Calculated properties

[PBEsol on rescaled r2SCAN geometries] NbAs (space group I41md), free-standing 1.18 nm thick (001) film, 8 atomic layers, unlike faces with the top one Nb-terminated, with 8.3 N atoms/nm² adsorbed in an ordered layer on the top face (remark: not checked against measurements): nitrogen adsorption energy ΔE_ads per adatom (referenced to ½ N₂, negative if favorable, without zero-point correction) = -0.85 eV
[PBEsol + defect scattering theory] Rh (space group Fm3̄m), P on a lattice site: residual resistivity increase per at.% of defects, dilute limit = 3.80 μΩ cm per at.%
[HSE06//r2SCAN+rVV10] H-passivated Si(110) slab, one H per top Si atom, with 9.6 H per square nanometre adsorbed on it, removal of one surface atom as SiH2(g), 1.25 nm² supercell (remark: not checked against measurements; a rebuilt layer, which a real surface needn't reach; an upper bound): E_removal (easiest site found, any ligands from the surface) = 2.62 eV
[HSE06 ΔSCF on r2SCAN+rVV10 geometries] fluorinated monoclinic HfO2(-111), with 18.3 F per nm², surface O atom (bonded to 3 Hf; 4.7 Å below the adsorbate-free surface's top heavy atom; one of 3 alike) beside intact adsorbed aniline, coverage 0.76 per nm² (remark: its lab check passed, but had no case like this; the surface is metastable, as it has a lower form; a bond of the surface opens): O 1s binding energy (referenced to the vacuum level of the adsorbate-free surface, calibrated to one measured line) = 537.47 eV, O 1s BE shift from the substrate signal = -0.47 eV